Computed values

| formula | system | theory | remark | ΔE$_{seg}$ (bulk Ru substitutional reference, negative = exothermic segregation) [eV] |
|---|---|---|---|---|
| chlorine at the (10-12)[1-210] symmetric tilt grain boundary in hcp ruthenium | on a Ru site at a distance of 2.2 Å from the grain boundary plane, 1 solute atom per 0.69 nm² of boundary | r2SCAN meta-GGA | this method missed its lab check | -0.42 |
| Al at the coincidence interface of Ru(0001) with N-terminated TiN(111) | substituting on the most open Ru site, one solute atom per 1.01 nm², matched at 16:13 surface cells, rotated by 13.9°, TiN strained by 0.3% and 0.3% | r2SCAN meta-GGA | not checked against measurements; an idealized interface, with no sites tried inside the TiN | -0.26 |